Sr3YSb3 (R3c), no spin / r2SCAN / enthalpy of formation: -1.3 eV per atom
Re4Sb2Se11 (P1, No. 1) / optB86b-vdW / enthalpy of formation: -0.3 eV per atom